First-principles data

CsTlHg₂F₈ (P2/m, monoclinic) was studied in r2SCAN meta-GGA, where its shortest Hg–F bond length equals 2.02 angstrom, its shortest Tl–F bond length equals 2.11 angstrom and its shortest Cs–F bond length equals 2.89 angstrom.